Simulation summary

Formula	Symmetry	Method	Calculated VBM–CBM gap [eV]
MnMo3	R-3m	PBE	0.00